Computed values

BaAg2TiF8 [P2/m] (-0.75% biaxial strain in the (100) plane) was studied in DFT-PBEsol, where its mean atomic volume equals 15.6 A^3/atom.
Rb2Ra2O3 [No. 12] was studied in DFT-r2SCAN, where its mean atomic volume equals 27.2 A^3/atom.
Within DFT-PBEsol, Ba4PTe2I [No. 139] is found to have a mean atomic volume of 40.3 A^3/atom.
Li2Al2Se3Te [No. 5] was studied in DFT-PBEsol, where its mean atomic volume equals 24.4 A^3/atom.